## Mo1 Pd1 Rh2 (Pmmn, No. 59)
r²SCAN results
states at the Fermi level per eV per atom of its element (Mo 4d): 0.77
states at the Fermi level per eV per atom of its element (Rh 4d): 0.69
states at the Fermi level per eV per atom of its element (Pd 4d): 0.46

## C3 S2 Sc6 (C2/m, No. 12)
r²SCAN results
plasma frequency: 2.20 eV
rms Fermi velocity: 3.14 ×10⁵ m/s
resistivity times mean free path: 34.5 ×10⁻¹⁶ Ω m²
lowest plasma frequency: 2.05 eV
highest plasma frequency: 2.48 eV
resistivity times mean free path along best axis: 26.6 ×10⁻¹⁶ Ω m²

## Ca1 Cu1 Sc1 Se2 Te1 (Cmcm, No. 63)
r²SCAN results
electron density of states mass: 1.3 m_e
effective density of conduction states at 300 K: 3.7e+19 per cm³
distance to the next conduction band: 0.07 eV
hole mass: 0.46 m_e
hole density of states mass: 1.5 m_e
effective density of valence states at 300 K: 4.8e+19 per cm³

## YMg2Ga2 (I4/mmm)
r²SCAN results
colour CIELAB (L*): 81
colour CIELAB (a*): 1
colour CIELAB (b*): 9
colour CIELAB (C*): 9

## Co1 Cu1 N2 Sr2 (Pmmm, No. 47)
r²SCAN results
log moment slope with log volume: 0.70
hydrostatic bulk modulus: 92.1 GPa

## Pd2 Pt2 Ta3 (Cmmm, No. 65)
r²SCAN results
interband ε2 (0.5 eV): 77
interband ε2 (0.75 eV): 59
interband ε2 (1 eV): 44
interband ε2 (1.25 eV): 38
interband ε2 (1.5 eV): 32
interband ε2 (2 eV): 24

## Bi1 K4 Na2 Sb1 (P6̄m2, No. 187)
r2SCAN+rVV10 results
distance to the next valence band: 0.00 eV

## C₆H₁₀O₃ (P1̄, No. 2)
HSE06 results
calculated band gap: 3.74 eV

## Al1 Ge2 Mg1 Mn2 (P4mm, No. 99)
r²SCAN results
volume: 16.7 Å³/atom

## Ga3 Pd4 Sb1 Sr2 (P4̄m2, No. 115)
r²SCAN results
plasma frequency: 4.28 eV
rms Fermi velocity: 6.20 ×10⁵ m/s
resistivity times mean free path: 17.6 ×10⁻¹⁶ Ω m²
lowest plasma frequency: 2.68 eV
highest plasma frequency: 4.89 eV
resistivity times mean free path along best axis: 13.5 ×10⁻¹⁶ Ω m²

## Al1 F6 In1 (C2/m, No. 12)
r2SCAN+rVV10 results
shear modulus: 35.8 GPa
Young's modulus: 89.8 GPa
Poisson ratio: 0.26
density: 4.49 g/cm³
hydrostatic bulk modulus: 39.9 GPa
universal anisotropy index: 9.0

## Pd2 Rh1 Sn1 (I4̄m2, No. 119)
r²SCAN results
interband ε2 (3 eV): 10
interband ε2 (5 eV): 5.9

## Au3 Cd1 (I4/mmm, No. 139)
r²SCAN results
formation energy: -0.16 eV/atom

## Ca1 In2 Mg5 (Immm, No. 71)
r²SCAN results
permittivity at 633 nm (ε1): -17
permittivity at 633 nm (ε2): 32

## Co3 Ga2 Ir1 Mn2 (P4̄m2, No. 115)
r²SCAN results
volume: 12.2 Å³/atom

## C2 S1 Sc4 Te1 (P6̄m2, No. 187)
HSE06 results
calculated band gap with spin-orbit coupling: 0.00 eV